Computed values

Task: estimate the CCSD(T)//ωB97X-D3(BJ) result for the gas-phase dissociative electron attachment e⁻ + AlCl2(NCO) → AlCl(NCO) + Cl⁻ (remark: not checked against measurements).
Answer: thermochemical threshold energy at 0 K 1.51 eV